| compound | symmetry | functional | remark | formation energy referenced to the I4/mcm phases of NaPtPS4 and NaPtPO4 [meV/atom] |
|---|---|---|---|---|
| Na2Pt2P2S7O | Cm, no. 8 | WC | doubtful: the cell and its end members may not have kept one structure | 12.78 |